Calculated properties

Y2ZrO5 in C2/c (+2.25% biaxial strain in the (001) plane, other dimensions held) was studied in DFT (PBE), where its strain energy per atom equals 15.63 meV atom⁻¹ and its mean in-plane stress (negative in compression) equals 7.274 GPa.

Within DFT (PBE), Mn3Co3S8 in R-3m (+2.4% biaxial strain in the (0001) plane) is found to have a mean density of states in a window of roughly ±0.4 eV centred on E_F of 0.582 states/eV per atom, a spin polarization ratio near the Fermi energy of 24.91 %, a highest spin moment of any atom of 3.042 μB, a strain energy per atom of 7.143 meV atom⁻¹ and a mean in-plane stress (negative in compression) of 3.111 GPa.

Within MS2, HfZrNiP in P21/m (remark: doubtful: it includes the strain energy of another functional's geometry) is found to have an E_form of -0.97 eV per atom.

ordered Sc0.6In0.4N in I4/mmm (+0.5% biaxial strain in the (001) plane) was studied in r2SCAN+D3(BJ) (remark: without LO-TO splitting), where its maximum zone-center phonon frequency (no LO-TO splitting) equals 652 cm-1.

Within CHGNet 0.3.0 (machine-learned potential), a sheet of TaVNb2S8 (+1.2% biaxial strain in its plane) is found to have a strain energy per atom of 1.616 meV atom⁻¹ and an average in-plane stress (tensile positive) of 0.640 N/m.

An ultrathin sheet of HfS2 was studied in HSE06@PBE, where its electron affinity equals 4.72 eV.

Within MACE-MPA-0 (machine-learned potential), Li3Cd in Fm-3m is found to have a bulk modulus B_0 of 19 GPa.

MoHg6 in Fm-3m was studied in PET-OMat-S (machine-learned potential), where its G_VRH equals 26.65 GPa, its Hill-averaged Young's modulus equals 71.50 GPa, its elastic constant C11 equals 102.1 GPa, its elastic constant C12 equals 61.86 GPa and its elastic constant C44 equals 32.18 GPa.

Within DFT-LDA, CrMoCN in P-6m2 is found to have a mean density of states in a window of roughly ±0.2 eV centred on E_F of 0.377 states/eV per atom.

Within MACE-MPA-0 (machine-learned potential), Hf4AlN3 in P63/mmc (remark: without LO-TO splitting) is found to have a maximum zone-center phonon frequency (no LO-TO splitting) of 477 cm-1.

Within DFT (PBEsol), an ultrathin sheet of ordered PbS0.5Se0.5 (remark: doubtful) is found to have an average electron effective mass of 0.13 mₑ.

Pb2SnS2Se in Imm2 was studied in DFT-LDA, where its volume per atom equals 24.9 Å^3/atom.